At the HSE06 level, the (111) surface of dipotassium polonide (K2Po) in Fm-3m, No. 225 (t_film = 4.8 Å) shows an ionisation energy of 3.8 eV. According to r2SCAN, the (010) surface of Ga2Ba3Ge2 in Immm, No. 71 (t_film = 12.4 Å) has a D(E) averaged from about 0.2 eV below to about 0.2 eV above E_F of 0.528 states/eV per atom. At the PBEsol level, a (100) film of Ni4Fe (parent-cubic {211} orientation, thickness of about 7 Å, with replacement of the outermost nickel by cobalt) shows a magnetic moment per atom of 1.3 μ_B/atom. According to PET-OMat-S (machine-learned potential), a Pt dopant on an Ir site in IrBa4O6 in R-3c, No. 167 (1 in every 4 substituted) has a ΔE_sub of 0.1 eV. At the r2SCAN level, a Pb dopant on a Pd site in CsCl-type CuPd (1 in every 16 substituted) shows a ΔE_sub of 0.2 eV. According to optB88-vdW, the neutral Cl self-interstitial in IrNiKCl6 in P312, No. 149 (27 atoms/cell) has a cell spin magnetic moment of 6.929 μB and a largest on-site spin moment of 1.427 μB. At the PBEsol level, the neutral C self-interstitial in ZrHfCTe in P63mc, No. 186 (32-atom simulation cell, with respect to the elemental phases) shows a formation energy E_f of 2.2 eV. At the optB88-vdW level, a Sn dopant on a Sb site (site 3 of 3) in Ga7As2Sb5 in I-4m2, No. 119 (1 in every 10 substituted) (remark: doubtful: it includes the strain energy of another functional's geometry) shows a ΔE_sub of 0.6 eV. At the PBEsol level, Ge substituting for Si (site 3 of 3) in 5H-CaAlSi in P-6m2 (1 in 20) shows a D(E) averaged from about 0.4 eV below to about 0.4 eV above E_F of 0.331 states/eV per atom. According to r2SCAN, a neutral In vacancy (site 3 of 3) in In8RhSc2 in P4/mmm, No. 123 (33 atoms/cell) has a D(E) averaged from about 0.4 eV below to about 0.4 eV above E_F of 0.377 states/eV per atom. According to r²SCAN+rVV10, a neutral Sn vacancy (next to 3 Ge and 1 Sn) in Sn2GeSi in P-6m2, No. 187 (32-atom simulation cell, with respect to the elemental phases) (remark: doubtful: it includes the strain energy of another functional's geometry) has a formation energy E_f of 2.8 eV. According to HSE06, a Ti dopant on a Cd site in wurtzite cadmium(II) selenide (x_Ti = 25%) has a theoretical largest gap near E_F of 1.089 eV, a theoretical HOMO-LUMO gap of 0.525 eV, a cell spin magnetic moment of 2 μB and a largest on-site spin moment of 1.639 μB. When undoped CdSe (P63mc) is measured, the band gap is 1.7 eV (bulk). According to PBEsol, a neutral Ti-on-Ga antisite (site 3 of 4) in Ga9TiSc2 in P4/mmm, No. 123 (24-atom simulation cell, with respect to the elemental phases) has a formation energy E_f of 0.4 eV. According to vdW-DF-cx, a neutral Rh vacancy in PtRhFe4 in F-43m, No. 216 (24 atoms/cell) has a D(E) averaged from about 0.4 eV below to about 0.4 eV above E_F of 1.080 states/eV per atom, a spin polarization ratio near the Fermi energy of 9.62 %, a cell spin magnetic moment of 41.93 μB and a largest on-site spin moment of 2.371 μB. At the HISS level, a neutral B interstitial defect in CuTi3 in Pm-3n, No. 223 (32 atoms/cell) shows a D(E) averaged from about 0.4 eV below to about 0.4 eV above E_F of 0.585 states/eV per atom. At the MACE-MPA-0 (machine-learned potential) level, a neutral Ga-on-Rh antisite in Ga4RhIr2 in I4/mmm, No. 139 (28-atom simulation cell, with respect to the elemental phases) shows a formation energy E_f of 2.4 eV. According to HSE06, a neutral Ti-on-Hf antisite in TiHfN in C2/m, No. 12 (36 atoms/cell) has a D(E) averaged from about 0.4 eV below to about 0.4 eV above E_F of 0.483 states/eV per atom. At the SevenNet-l3i5 (machine-learned potential) level, Bi4AlScBa3 in Cm, No. 8 shows an E_form of -0.7 eV per atom. According to HSE06, Ge substituting for Si in Fe2Al3Si in Fd-3m (1 in 4) has a D(E) averaged from about 0.4 eV below to about 0.4 eV above E_F of 0.307 states/eV per atom. At the r²SCAN+SOC level, Ag5Pd2La4 in P2/m, No. 10 shows a D(E) averaged from about 0.4 eV below to about 0.4 eV above E_F of 0.658 states/eV per atom. At the r2SCAN level, an Al dopant on a Zn site (site 2 of 5) in Zn5Cd2Te7 in P1, No. 1 (1 in every 10 substituted) (remark: doubtful) shows a ΔE_sub of 1.3 eV. According to mBEEF, a Pb dopant on a Sn site in SnGaRu2Sc4 in R-3m, No. 166 (1 in every 4 substituted) has a D(E) averaged from about 0.4 eV below to about 0.4 eV above E_F of 0.497 states/eV per atom. At the PBEsol+DMFT level, In substituting for Ge in HfPdGe in P63mc (1 in 12) shows a largest persistent d-electron local moment in the paramagnet of 0.022 μB and a largest instantaneous d-shell magnetic moment of 0.815 μB. According to HSE06, the neutral Pt self-interstitial in Ga4InPt3La2 in P-4m2, No. 115 (30 atoms/cell) has a D(E) averaged from about 0.4 eV below to about 0.4 eV above E_F of 0.408 states/eV per atom.